Simulation summary

- CH3-terminated α-cristobalite SiO2(101) (4.9 Si-CH3/nm²), O atom (in O4Ru; bonded to Ru; one of 2 alike) of reacted RuO4 (turned into CH3O4Ru (with CH3 from the slab, on Si)), surface coverage 0.61 nm⁻²: r²SCAN on r²SCAN+rVV10 geometries (remark: other products may be lower) ground-state Bader charge of O -0.63 e